Crystal  Symmetry  Method  Remark  ΔE_mix vs. P6̄m2 Y₄As₂Se₃ and P6̄m2 Y₄P₂Se₃ [meV atom⁻¹]
AsPSe₃Y₄  P6̄m2  PET-MAD-S 1.6 (machine-learned potential)  doubtful: the cell and its end members may not have kept one structure  -8.278